| Crystal | Case | Method | Remark | Initial-state O 1s binding-energy shift (relative to its element's mean in the defect-free film) [eV] | Initial-state O 1s binding-energy shift (relative to the same atom without the defect) [eV] |
|---|---|---|---|---|---|
| non-crystalline In–Ga–Zn oxide with [In]:[Ga]:[Zn] = 3:2:1 | O atom (bonded to 2 Ga and 1 Zn; 2.74 Å from the defect) at an O vacancy (charge +2; the missing O was bonded to 1 In, 1 Ga and 1 Zn; nearest metals Ga at 2.2 Å, In at 2.5 Å, Zn at 2.6 Å, In at 3.1 Å and Ga at 3.5 Å) | DFT (r2SCAN) | not checked against measurements; a learned potential made the glass; without the cell's charged background, about 0.2 eV higher per unit of positive charge; with the core hole its sign may differ | 0.52 | 0.39 |